Calculated properties

tetragonal LaGe2TaO8 (I-4m2) was studied in DFT (PBEsol), where its density equals 6.511 g/cm³, its mean distance to the nearest neighbour equals 1.843 Å, its lattice constant a equals 6.969 Å, its lattice constant c equals 6.230 Å and its mean distance from the Ge site to its 4 nearest neighbours equals 1.767 Å.

Within DFT (PBEsol), Na2LiAlH6 (Fm-3m) (-1% uniaxial strain along [110]) is found to have a density of 1.489 g/cm³, a mean distance to the nearest neighbour of 1.921 Å, a shortest distance from Al to its first shell of neighbours of 1.745 Å, a longest distance from Al to its first shell of neighbours of 1.753 Å and a mean transverse strain of 0.177 %. When unstrained Na2LiAlH6 (Fm-3m) is measured, the density is 1.405 g/cm³.

Within DFT (PBEsol), rhombohedral W2CSi (R-3m) is found to have a density of 13.42 g/cm³, a mean distance to the nearest neighbour of 2.261 Å, a lattice constant a of 2.943 Å, a lattice constant c of 20.18 Å and a mean distance from the W site to its 3 nearest neighbours of 2.112 Å.

MoReTe4 (P-6m2) was studied in rVV10, where its density equals 8.117 g/cm³, its mean distance to the nearest neighbour equals 2.758 Å, its lattice constant a equals 3.672 Å, its lattice constant c equals 13.88 Å and its mean distance from the Te site to its 3 nearest neighbours equals 2.758 Å.

monoclinic ordered Sn0.5Ge0.5Si2P4 (Pm) was studied in DFT (PBE), where its density equals 2.983 g/cm³, its mean distance to the nearest neighbour equals 2.297 Å, its lattice constant a equals 9.739 Å, its lattice constant b equals 3.659 Å, its lattice constant c equals 9.828 Å and its β of the conventional cell equals 118.8 °.

orthorhombic ZrNbFe2 (Amm2) was studied in DFT (r2SCAN), where its density equals 8.214 g/cm³, its mean distance to the nearest neighbour equals 2.507 Å, its lattice constant a equals 4.179 Å, its lattice constant b equals 3.070 Å, its lattice constant c equals 9.323 Å and its mean distance from the Fe site to its 9 nearest neighbours equals 2.631 Å.

Within DFT (r2SCAN), cubic K3ScCl6 (Fm-3m) is found to have a density of 1.989 g/cm³, a mean distance to the nearest neighbour of 2.789 Å, a lattice constant a of 10.78 Å and a mean distance from the Sc site to its 6 nearest neighbours of 2.477 Å.

orthorhombic FeCo (Imma) was studied in DFT (PBE), where its density equals 8.342 g/cm³, its mean distance to the nearest neighbour equals 2.448 Å, its lattice constant a equals 2.831 Å, its lattice constant b equals 4.007 Å, its lattice constant c equals 8.054 Å and its mean distance from the Fe site to its 12 nearest neighbours equals 2.581 Å. Experiment gives FeCo (phase not stated) a density of 8.3 g/cm³ (Permendur, nominal 50% Co).